Computed values

Q: What does RPBE+D3 give for HAsO3 (space group No. 148) (remark: doubtful: it includes the strain energy of another functional's geometry)?
A: The E_form is -0.71 eV per atom.

Q: What does DFT (PBE) give for TiTaMoAl9 (space group No. 42)?
A: The E_form is -0.35 eV per atom.

Q: What does PET-OMat-S (machine-learned potential) give for NbTiSi4 (space group No. 22)?
A: The E_form is -0.55 eV per atom.

Q: What does r2SCAN meta-GGA give for NaLaTi2O6 (space group Amm2) (remark: doubtful: it includes the strain energy of another functional's geometry)?
A: The E_form is -3.38 eV per atom.

Task: estimate the MACE-MPA-0 (machine-learned potential) result for Zr4Co7Ge6 (space group No. 229).
Answer: E_form -0.60 eV per atom

Task: estimate the MACE-MPA-0 (machine-learned potential) result for ordered Ba0.5Sr0.5HfO3 (space group No. 38).
Answer: E_form -3.53 eV per atom

Q: What does BLYP give for PdNiSn2 (space group Pmn21) (remark: doubtful: it includes the strain energy of another functional's geometry)?
A: The E_form is -0.11 eV per atom.

Q: What does DFT-LDA give for a 2D form of ordered ZrSSe0.5Te0.5?
A: The E_form is -1.27 eV per atom.